Calculated properties

- Fe2CoIr (space group P4/mmm): r²SCAN+rVV10 volumetric mass density 11.99 g/cc, energy above the convex hull of competing phases 29 meV atom⁻¹, crystal binding energy relative to isolated atoms 5.78 eV atom⁻¹, density of states at the Fermi energy 0.72 per eV per atom
- MnCoB8 (space group P21212): r²SCAN volumetric mass density 4.59 g/cc, energy above the convex hull of competing phases 68 meV atom⁻¹, crystal binding energy relative to isolated atoms 5.86 eV atom⁻¹, density of states at the Fermi energy 0.24 per eV per atom